DFT results

Within PBEsol+DMFT, the Pb_Ti defect in K2TiFeO6 [P4mm] (1 out of 4) is found to have a largest long-lived d-shell local moment in the paramagnetic state of 2.689 μ_B and a maximum instantaneous local moment of a d shell of 3.005 μ_B. Within MACE-MPA-0 (machine-learned potential), Sc5RhGa4 (110) [P4/mmm] (t_film = 7.0 Å) is found to have a surface energy of 1.20 J/m^2. Within BEEF-vdW, Ba2Cu4SnGe3 [P-4m2] is found to have a near-Fermi-level density of states (DOS, window half-width ≈ 0.4 eV) of 0.512 states/eV per atom. MnPdS2 [R-3m] was studied in PBEsol (remark: doubtful: it relaxed to a cell whose proportions differ from the given one's by over 8%), where its elastic stiffness coefficient c12 equals 44.93 GPa, its elastic stiffness coefficient c13 equals 93.65 GPa, its elastic stiffness coefficient c33 equals 422.4 GPa, its elastic stiffness coefficient c44 equals 32.12 GPa, its maximum spin magnetic moment on a single atom equals 1.940 μ_B and its νH equals 0.316.